Computed values

RPBE//rev-vdW-DF2 predicts that SiH2I2* → SiHI2* + H* on NiSi2(111), Si-terminated, 5.2 CH2CHCH2 nm⁻² precoverage (cell cross-section 1.15 nm^2) (remark: the surface itself rearranges; the layer rearranges into a higher form than its reference, and a lower one may exist; the layer has a lower arrangement that the search missed; the search may have missed a lower arrangement of the layer; the barrier may be too low, as DFT didn't follow the whole path) has a reverse activation barrier from the separately adsorbed products of 0.66 eV.
RPBE//r2SCAN+rVV10 gives the reaction SiH4(g) → SiH3* + H* (dissociative adsorption; SiH3 goes to the Al atom and H to the N atom) at two top atoms that face each other across a trough (bare Al and bare N) on clean AlN (10-10) (periodic surface cell, 1.23 nm²) (remark: not checked against measurements) an adsorption energy before reaction (negative if bound) of -0.03 eV and a reaction energy (from the separated reactants to the product) of -1.03 eV.
LAK on r2SCAN geometries gives a Ga atom (bonded to 4 O; 2.57 Å from the defect) at interstitial H (charge -1; as a hydroxyl; nearest metals Ga at 2.6 Å, Ga at 2.6 Å, Ga at 2.8 Å, Ga at 3.4 Å and Zn at 3.4 Å) in amorphous In-Ga-Zn oxide (In:Ga:Zn = 2:3:1) (remark: such values missed their lab check; a learned potential made the glass; it may ionize in a larger cell; metals trap two of the electrons, and in HSE06 such forms are almost never as stable as charge +1) a quadrupole coupling C_Q of ⁷¹Ga of -12.0 MHz.
PBEsol ΔSCF on HSE06 geometries gives a Hf atom (bonded to 6 O at 1.98 to 2.30 Å; 3.4 Å from the defect's centre; at the interface) at an O vacancy with added 2 H (charge +4; 0.7 Å into the amorphous HfO2 from the interface) in a stack of bilayer of a-HfO2 on top of a-In3GaZn2O8 (remark: atoms' shifts narrowly missed their lab check; one small model of the interface; includes a wider rearrangement of the stack; the passivant doesn't stay bonded at the defect; the frozen core made Hf's shifts 21% too large in test molecules) a core-level Hf 4f binding-energy shift (relative to the mean line inside the amorphous HfO2 without the defect) of 0.41 eV, an initial-state part of the Hf 4f shift (relative to the mean line inside the amorphous HfO2 without the defect) of 0.40 eV and a final-state (screening) part of the Hf 4f shift (relative to the mean line inside the amorphous HfO2 without the defect) of 0.01 eV.
DFT-r2SCAN gives an O atom (bonded to 3 Ga; 3.46 Å from the defect) at an O vacancy (charge +2; the missing O was bonded to 2 Ga and 1 Zn; nearest metals Ga at 1.6 Å, Ga at 2.4 Å, Zn at 2.7 Å, Ga at 3.0 Å and Ga at 3.5 Å) in a-In–Ga–Zn–O with cation ratio In:Ga:Zn = 1:4:1 (remark: such values missed their lab check; a learned potential made the glass; includes a lasting rearrangement of the glass) a quadrupole coupling C_Q of ¹⁷O of 6.07 MHz and a field-gradient asymmetry η of 0.32.
DFT-HSE06 predicts that the Y(Al)–Y(Al) center in α-Al2O3 (R-3c, rhombohedral) (charge +1, spin 1/2, about C1 symmetry, nucleus: Y with 8 O at 2.07 to 3.00 Å, part of the defect, 4.12 Å from the atom with the most spin) (remark: the isotropic part lacks core polarization) has an isotropic ⁸⁹Y hyperfine coupling a of -11.5 MHz and an axial ⁸⁹Y hyperfine coupling b (A∥ = a + 2b) of -4.35 MHz.
r2SCAN+rVV10 predicts that the band of the torsion of OH bonded to Si (one mode per cell) at the reacting site before the step Hf-O-H* + SiH(NMe2)3 → Hf-O-SiH(NMe2)2* + HNMe2 (earlier: HfCl4 binds at O-H and loses Cl as HCl, then H2O replaces the grafted group's Cl with OH, releasing HCl (three times)) on hydroxylated α-cristobalite SiO2(101) (single silanols, 4.9 OH/nm²) (supercell cross-section 1.6 nm²) has a share of the named motion in the band of 76 %.
r2SCAN+rVV10 + transition-state theory with a kT/h prefactor predicts that oxygen vacancy (V_O) in the vicinity of the HfSiO4/Si(001) interface (2.7 Å into the amorphous HfSiO4 from interface 1, the upper (001) face of Si against HfSiO4, total charge 0, reaction: the O vacancy + H2 → 2 H on its cations) (remark: one path at one site in one model; the end differs between HSE06 and r2SCAN; not checked against measurements) has a log10 of the zero-point-corrected reverse rate per second (at 125 °C) of 0.4 and a log10 of the zero-point-corrected reverse rate per second (at 400 °C) of 5.7.
RPBE on r2SCAN geometries predicts that Pt_i in amorphous Ta4N (initially placed in the largest voids and relaxed, averaged over sites) (remark: the same calculation in r2SCAN missed its lab check; a learned potential made the glass; single hops understate the barrier to diffusion) has a barrier of the easiest single hop of 2.46 eV and a solution energy at the easiest hop's saddle (against bulk Pt) of 0.86 eV.
ωB97M-V/SMD//B3LYP-D4 predicts that the first transition state of Sn-O bond breaking in the wet etching of SnO2 by aqueous HF2⁻ (cluster model Sn(OH)3-OSn(OH)3) (2 further explicit waters, etchant at 1 mol/L, a path on which the metal first binds the new group; at this point: Sn-F forms and H transfer) has a Sn-O Wiberg bond order (bond to the leaving group) of 0.41, an intrinsic atomic orbital charge on the central Sn of 1.97 e, an intrinsic atomic orbital charge on the leaving O of -0.85 e and a Sn-F Wiberg bond order (forming bond) of 0.04.
DFT-r2SCAN predicts that an O atom (bonded to 3 Ga; 3.02 Å from the defect) at an O vacancy with two H 2.7 and 4.2 Å away (charge +2; as one H on metal and a hydroxyl; the missing O was bonded to 3 Ga; the metals nearest to the vacant site are Ga at 2.0 Å, Ga at 2.1 Å, Ga at 2.4 Å, Ga at 2.8 Å and Ga at 3.4 Å) in amorphous Ga-Zn oxide (Ga:Zn = 5:1) (remark: not checked against measurements; a learned potential made the glass; without the cell's charged background, about 0.2 eV higher per unit of positive charge; with the core hole its sign may differ) has an initial-state O 1s binding-energy shift (relative to its element's mean in the defect-free film) of -0.56 eV and an initial-state O 1s binding-energy shift (relative to the same atom without the defect) of 0.15 eV.
DFT-r2SCAN gives interstitially incorporated H in amorphous In–Ga–Sn–Zn–O (atomic ratio In:Ga:Sn:Zn = 2:1:1:2) (145-atom model no. 4) (remark: a learned potential made the glass; not checked against measurements; the RPA puts such levels lower in energy) a transition level below conduction band (+1/-1, between each charge's most stable site, counting only the hydride at -1) of -1.37 eV.
LAK on r2SCAN geometries predicts that an H atom (neighbours Zn at 1.63 Å (which has 3 O), Zn at 1.89 Å (4 O), In at 2.13 Å (5 O); nearest O at 2.37 and 2.84 Å) at an O vacancy holding one H (charge -1; as H on metal; the missing O was bonded to 1 In and 2 Zn; nearest metals Zn at 1.8 Å, Zn at 2.0 Å, In at 2.1 Å, In at 3.3 Å and Ga at 3.4 Å) in a-In–Ga–Zn–O with cation ratio In:Ga:Zn = 3:1:2 (remark: such values missed their lab check, which had only other elements; a learned potential made the glass; it may ionize in a larger cell; metals trap two of the electrons, and in HSE06 such forms are almost never as stable as charge +1) has a quadrupole coupling C_Q of ²H of 0.050 MHz and a field-gradient asymmetry η of 0.76.
HSE06 on r2SCAN geometries gives an In atom (bonded to 5 O; 2.80 Å from the defect) at interstitial H (charge -1; as a hydroxyl; nearest metals In at 2.6 Å, In at 2.8 Å, In at 2.8 Å, In at 2.8 Å and In at 2.8 Å) in amorphous In-Zn oxide (In:Zn = 5:1) (remark: such values missed their lab check, which had only other elements; a learned potential made the glass; it may ionize in a larger cell; metals trap two of the electrons, and in HSE06 such forms are almost never as stable as charge +1; includes a lasting rearrangement of the glass) a quadrupole coupling C_Q of ¹¹⁵In of -260 MHz.
DD-r2SCAN gives the N(O)–Si(Y) center in cubic Y2O3 (most favourable atomic arrangement for each defect charge) (remark: not checked against measurements) a lowest principal value of the elastic dipole (positive if it expands the crystal) (charge -2, Fermi level at the valence band top) of -4.0 eV, a middle principal value of the elastic dipole (positive if it expands the crystal) (charge -2, Fermi level at the valence band top) of -1.6 eV and a highest principal value of the elastic dipole (positive if it expands the crystal) (charge -2, Fermi level at the valence band top) of 12.6 eV.
DFT-PBEsol predicts that antipolar o-ZrO2 (Pbca) with 6.25% Sr cation substitution compensated by 3.12% vacancies on the O sublattice (coherent with the (001) plane of the polar phase at -2% biaxial strain, in its own most stable orientation, one SQS supercell (Zr30Sr2O62)) (remark: not checked against measurements) has a calculated band gap (counting any defect levels) of 3.71 eV.